First-principles data

| Formula | System | Method | Remark | Result |
|---|---|---|---|---|
| hydrogen-free a-SiOC containing 9 at.% carbon (Si₄₂C₁₀O₆₄ cell) | reaction Si-O + H2S → Si-SH + H-O of one molecule with one Si-O bond, at one 1.67 Å bond picked as typical, with the attacked Si bonded to 3 O and 1 C, and the leaving O to 2 Si at an angle of 131° to the bond | r2SCAN+rVV10 | the glass is a bond-switching model; other bonds change too; the highest of 2 saddles; rough, as the saddle's unstable mode wasn't resolved | ZPE(TS) − ZPE(free gas) − ZPE(empty glass) 0.15 eV |
| α-cristobalite SiO2(101) with 4.9 single silanols per nm² | reaction O-AlEt2* + OH → O-AlEt(OH)* + Et (ligand's substitution by a radical; following O-H* + AlEt3 → O-AlEt2* + C2H6; the grafted Al is bonded to one O and one OH of the surface), 1.63 nm² cell | r2SCAN+rVV10 | - | zero-point correction to E_TS, with the separated reactants as the zero of energy 0.06 eV; zero-point energy correction to the reaction energy from the separated reactants to the separated products -0.01 eV |
| a-GeSe | reaction Ge-Se + H2O → Ge-OH + H-Se of one molecule with one Ge-Se bond, at one 2.4 Å bond picked for a low product, with the attacked Ge bonded to 4 Se, and the leaving Se to 2 Ge at an angle of 94° to the bond | r2SCAN+rVV10 | a learned potential made the glass; a higher saddle may lie on the way | ZPE(TS) − ZPE(free gas) − ZPE(empty glass) 0.04 eV |
| Si-rich hydrogenated amorphous silicon nitride (a-SiN:H, 13 at.% H, Si₅₂N₅₆H₁₆ supercell) | reaction Si-H + H2 → Si-H + H2 of one molecule with one Si-H bond, at one 1.49 Å bond picked as typical, with the attacked Si bonded to 1 H, 1 N and 2 Si, and the leaving H to 1 Si | r2SCAN+rVV10 | the glass is a bond-switching model; other bonds change too | ZPE(TS) − ZPE(free gas) − ZPE(empty glass) 0.10 eV |
| a-SiOCN (11 at.% H, Si₄₀O₄₀N₁₈C₁₀H₁₄ supercell) | reaction Si-N + CH3OH → Si-OCH3 + H-N of one molecule with one Si-N bond, at one 1.72 Å bond picked as typical, with the attacked Si bonded to 2 O and 2 N, and the leaving N to 3 Si at angles of 122° and 127° to the bond | r2SCAN+rVV10 | the glass is a bond-switching model; other bonds change too; the attacked bond doesn't fully break | ZPE(TS) − ZPE(free gas) − ZPE(empty glass) -0.01 eV; zero-point contribution to the energy of reaction (referenced to the isolated molecule and pristine glass) 0.13 eV |
| Si₀.₅Ge₀.₅(100)-(2×1) with one Cl per dimer atom | etch step Cl(g) → Cl (on its neighbour Si), with none of the surface's bonds parted (the first reaction of Cl• near the Ge-Si back bond of (*Si)2(*SiCl)GeCl), near the site: one Si atom starts bonded to Si at 2.35, Ge at 2.38, Ge at 2.40, Ge at 2.40 Å, 1.22 nm² cell | r2SCAN+rVV10 | its electronic state is in doubt; one random arrangement of the alloy; the etchant has already bound at the start; the saddle may be that of another motion; without the halogen atom's spin-orbit coupling | ZPE(TS) − ZPE(separated reactants) 0.01 eV |
| a-Zn₂SiO₄ | reaction Si-O + NH3 → Si-NH2 + H-O of one molecule with one Si-O bond, at one 1.63 Å bond picked for a low transition state, with the attacked Si bonded to 4 O, and the leaving O to 1 Si and 2 Zn at angles of 112° and 141° to the bond | r2SCAN+rVV10 | a learned potential made the glass; other bonds change too; rough, as the saddle's unstable mode wasn't resolved; the attacked bond doesn't fully break; includes a lasting rearrangement of the glass | ZPE(TS) − ZPE(free gas) − ZPE(empty glass) 0.07 eV |
| a-Hf₂Si₂O₅N₂ | reaction Si-O + H2 → Si-H + H-O of one molecule with one Si-O bond, at one 1.66 Å bond picked as typical, with the attacked Si bonded to 2 O and 2 N, and the leaving O to 1 Si and 2 Hf at angles of 92° and 97° to the bond | r2SCAN+rVV10 | a learned potential made the glass; other bonds change too; the highest of 2 saddles | ZPE(TS) − ZPE(free gas) − ZPE(empty glass) 0.17 eV |
| GaN(0001) with F at three quarters of a monolayer relative to the top Ga layer | ligand transfer F* + Hhfac → hfac* + HF, which hands hfac to a top Ga atom (originally bonded to 3 N and 3 F), 1.40 nm² cell | r2SCAN+rVV10 | the polar slab has an unscreened field | ZPE(TS) − ZPE(separated reactants) -0.05 eV |
| a-GeSe₂ | reaction Ge-Se + H2S → Ge-SH + H-Se of one molecule with one Ge-Se bond, at one 2.44 Å bond picked for a low transition state, with the attacked Ge bonded to 2 Se, and the leaving Se to 2 Ge at an angle of 94° to the bond | r2SCAN+rVV10 | a learned potential made the glass; the attacked bond doesn't fully break | ZPE(TS) − ZPE(free gas) − ZPE(empty glass) -0.02 eV; zero-point contribution to the energy of reaction (referenced to the isolated molecule and pristine glass) 0.05 eV |
| Si(100)(2×1)-F, one F atop each dimer atom | etch step (*Si)SiF3 + Br(g) → *Si• + SiBrF3(g) (Br• breaking the last Si-Si back bond; once the site has reacted with 2 F2), 1.18 nm² cell | r2SCAN+rVV10 | without the halogen atom's spin-orbit coupling | ZPE(TS) − ZPE(separated reactants) -0.01 eV; ΔZPE_ads (before reaction) 0 eV; zero-point energy correction to the reaction energy, from separated reactants to separated products 0.00 eV |
| a-LaAlO₃ | reaction Al-O + H2O → Al-OH + H-O of one molecule with one Al-O bond, at one 1.76 Å bond picked for a low transition state and for a low product, with the attacked Al bonded to 4 O, and the leaving O to 2 Al and 1 La at angles of 95° and 121° to the bond | r2SCAN+rVV10 | a learned potential made the glass; other bonds change too; the attacked bond doesn't fully break; the energy may include a settling of the glass | ZPE(TS) − ZPE(free gas) − ZPE(empty glass) 0.00 eV; zero-point contribution to the energy of reaction (referenced to the isolated molecule and pristine glass) 0.10 eV |